Computed values

HSE06 hybrid DFT gives tetragonal AsF₅Fr₂O [I4mm] (under an applied pressure of 6 GPa) a calculated lowest direct bandgap of 5.363 eV and a harmonic mean of the directional hole effective masses of 1.563 m₀.